DFT results

According to r2SCAN+U+rVV10 fit to orders, MnBr2 (Fd-3m) (transition: Néel) has a θ$_{CW}$ (fit to energies of magnetic configurations) of 3 K. In experiments on MnBr2 (P-3m1), the Curie-Weiss temperature is -2 K.
According to r2SCAN+rVV10 fit to orders, CrOBr (Pmmn) (transition: Curie) has a θ$_{CW}$ (fit to energies of magnetic configurations) of 97 K.
According to r2SCAN+U fit to orders, AgMnIO$_6$ (P312) (transition: Curie) has a θ$_{CW}$ (fit to energies of magnetic configurations) of 40 K, a spin-wave bandwidth from exchange constants fitted to magnetic orderings of 10 meV and a D$_{sw}$ (energy-mapping method) of 27 meV Å².